compound  case  method  remark  mean bond length of F bound to 1 cation (at the polarization's positive face) [Å]  mean Bader charge of F bound to 1 cation (at the polarization's positive face) [e]  average bond length d_avg of F coordinated to 2 metal atoms at the surface with positive polarization charge [Å]  average q_Bader of F bound to 2 cations (P+ face) [e]  average bond length d_avg of O coordinated to 3 metal atoms at the surface with positive polarization charge [Å]  average q_Bader of O bound to 3 cations (P+ face) [e]
free-standing Hf0.5Zr0.5O2 slab (parent phase: polar orthorhombic Pca21, orientation: (101), cation layers: 8)  polar axis [001], Hf planes alternating with Zr planes, O → 2 F substitution at a coverage of 1 per 37 Å² on each surface  r²SCAN+rVV10  not checked against measurements; it may have no barrier to the lower form; only metastable  1.91  -0.70  2.18  -0.78  2.11  -1.29